monoclinic ZrO2 in P21/c, -1.5% biaxial strain in the (010) plane, other dimensions held
functional: HSE06@PBE
calculated band-gap energy: 5.6 eV
experiment: unstrained ZrO2 (monoclinic, P21/c): band gap 5.83 eV (direct)